Calculated properties

compound & system & theory & remark & reaction energy per N atom for NH₃(g) → N* + 3/2 H₂(g), negative if exothermic [eV] \\
\hline
layer of atomic N on the Si/Ti-terminated C54-TiSi2(131) surface & axes a < b < c, 5.4 N atoms/nm² & RPBE on rescaled rev-vdW-DF2 geometries & the same calculation in rev-vdW-DF2 missed its lab check on pure metals & -0.06 \\
layer of atomic N on the Pt(111) surface & 10.6 N atoms/nm² & BEEF-vdW on rescaled rev-vdW-DF2 geometries & the same calculation in rev-vdW-DF2 missed its lab check on pure metals; metastable, as a structure with two adatoms bonded lies lower & 2.06 \\
layer of atomic N on the Ru(10-10) surface & 4.3 N atoms/nm² & RPBE on rescaled rev-vdW-DF2 geometries & the same calculation in rev-vdW-DF2 missed its lab check on pure metals & 0.49 \\